Calculated properties

* gas-phase dissociation SiCl2(NMe2)2⁻ → SiCl(NMe2)2 + Cl⁻: ωB97M-V//ωB97X-D3(BJ) (remark: not checked against measurements; the ion is at best metastable; a dipole-bound anion wouldn't show in this basis) reaction energy for dissociation at 0 K 1.18 eV
* the third transition state in the aqueous cleavage of the Si-O bond of SiF3-OAs(OH)2 (a cluster model of arsenic-doped oxide) by F⁻, 3 further explicit waters, etchant at 1 mol/L, associative path; at this point: 3 H transfers: B3LYP-D4/C-PCM silicon–oxygen separation along the bond to the leaving group 1.819 angstrom, magnitude of the imaginary vibrational frequency 655 1/cm